Task: estimate the r²SCAN+rVV10 with HSE06 band edges result for a Mn-for-Ca substitution (Mn_Ca) in ordered Sr0.5Ca0.5Se in P4/nmm (in the growth regime where the defect forms most readily).
Answer: formation energy with the Fermi level at midgap 0.65 eV

Task: estimate the r²SCAN+rVV10 result for Mg3In2S6 in R3.
Answer: 1D u_rms(Mg) at 0 K 0.061 Å, 1D u_rms(In) at 0 K 0.043 Å and 1D u_rms(S) at 0 K 0.056 Å

Task: estimate the HSE result for a C–vacancy defect pair (C_N–V_N) in h-boron nitride.
Answer: binding energy of the complex for (C_N–V_N) (q = -2) from C_N (q = -1) + V_N (q = -1) (positive if bound) -0.51 eV

Q: What does r²SCAN+rVV10 give for Cu2HgSe2SnTe2 in Fmm2?
A: The mercury electric field gradient (V_zz) is -3.54 ×10²¹ V/m² and the EFG asymmetry parameter η at the Hg site is 0.63.

Task: estimate the HSE06 + SOC result for valence-band holes in zinc sulphide in P3m1.
Answer: thermoelectric power (TEP) at 900 K with doping of 1e+18 per cubic centimetre 717 uV/K, thermoelectric power (TEP) at 900 K with doping of 1e+19 per cubic centimetre 519 uV/K and thermoelectric power (TEP) at 900 K with doping of 1e+20 per cubic centimetre 323 uV/K

Task: estimate the r²SCAN + SOC result for Na2Ni2S4Ti in C2/m.
Answer: orbital moment μ_L of Ti for b-axis magnetisation -0.003 Bohr magnetons, orbital moment of Ni with magnetisation in the [−0.10 0 1] direction 0.066 Bohr magnetons and orbital moment of Ti with magnetisation in the [−0.10 0 1] direction 0.002 Bohr magnetons

Q: What does r²SCAN give for iridium-193 Mössbauer spectra of IrRu2W in Ama2?
A: The ΔE_Q(Ir) is -1.36 mm/s, the iridium electric field gradient (V_zz) is -8.69 ×10²¹ V/m² and the EFG asymmetry parameter η at the Ir site is 0.33.

Task: estimate the r²SCAN + SOC result for Fe8Hf3Ta in R3m.
Answer: magnetocrystalline anisotropy energy per unit volume -0.059 MJ/m³ and MCA energy -0.0078 meV per magnetic atom

Task: estimate the r²SCAN result for breathing pyrochlore Cr4GaLiO8.
Answer: Weiss constant θ -283 K

Q: What does r²SCAN give for BaBiF6 in P42/mcm?
A: The ab-plane hole mass is 24 mₑ and the effective hole mass along the crystallographic c axis is 39 mₑ.

Q: What does r²SCAN+rVV10 with HSE06 band edges give for P4/nmm Bi2OS2(001) on C2/m Y2Si2O7(110)?
A: The valence band offset (Bi2OS2 relative to Y2Si2O7) is 2.47 eV and the conduction band offset (Bi2OS2 relative to Y2Si2O7) is -3.48 eV.

Task: estimate the r²SCAN result for AuGe2P4Si in Fmm2.
Answer: EFG asymmetry parameter η at the Si site 0.84